Calculated properties

Formula, Symmetry, Case, Method, Remark, Result, experiment
(1 1 0) chalcopyrite copper gallium sulfide surface, I-42d, -, r²SCAN, -, surface energy σ 0.54 J/m^2, -
Sr3Ge2O7, P21/m, -, r2SCAN+rVV10, -, compression modulus 49 GPa, -
lutetium nickel boride LuNi4B, P6/mmm, -, r2SCAN+rVV10, -, net magnetic moment μ 0.00 μB/atom, -
Cd2SeS, I-42d, -, "the study of doping limits (r2SCAN+rVV10, against HSE06's band edges)", -, "p-type doping limit above the VBM -0.13 eV; upper limit of the Fermi level under n-type doping, measured down from the CBM -0.87 eV", -
intermetallic HoCo2Ga3, Cmcm, -, r²SCAN, -, E_form -0.41 eV per atom, -
orthorhombic copper zinc germanium sulfide, -, -, r²SCAN, -, volumetric mass density 4.40 g/cc; decomposition energy ΔE_d (compound minus competing phases) 6 meV per atom; E_coh per atom 3.67 eV per atom, "density = 4.37 g/cm³ (orthorhombic wurtz-stannite, observed)"
Zr4AsTe5, C2/m, -, r2SCAN+rVV10, -, compression modulus 57 GPa, -
magnesium cadmium zinc sulfide MgCdZn2S4, I-42m, -, r²SCAN, -, volume 21.6 Å^3/atom, -
(11-22) barium disilicide surface, P6/mmm, -, r²SCAN, -, surface energy σ 0.45 J/m^2, -
magnesium cadmium sulfide MgCd2S3, Cmc21, -, G0W0@r2SCAN (with r2SCAN's spin-orbit coupling added), -, theoretical E_g^dir (G0W0+SOC) 3.42 eV; lowest direct bandgap relative to the fundamental bandgap (one-shot GW with spin-orbit interaction) 0.00 eV, -
bismuth magnesium oxide Bi2Mg4O9, P-3c1, S in an interstitial position (S_i), r²SCAN, -, binding energy of a single interstitial S atom -0.51 eV; partial atomic volume of a single added S atom 33.4 Å³; S-induced change in net cell magnetic moment (one atom added) 2 Bohr magnetons, -
(10-10) Rh3AsSe7 surface, R3, -, r2SCAN+rVV10, may be polar, surface energy σ 1.15 J/m^2, -